formula & space group & case & method & result \\
\hline
1T-S$_2$V & - & Cd substituting for vanadium, 1 out of 9 & rVV10 & electronic DOS in a window of about ±0.4 eV centered on the Fermi energy 0.698 states/eV per atom; spin polarization near the Fermi level 35.87 %; net spin magnetisation per cell 5.256 Bohr magnetons; largest on-site spin moment 0.843 Bohr magnetons \\
GaAl4N5 & I-4 & (100) surface, 10.4 Å film & GGA-PBEsol & surface energy γ 4.1 J m-2 \\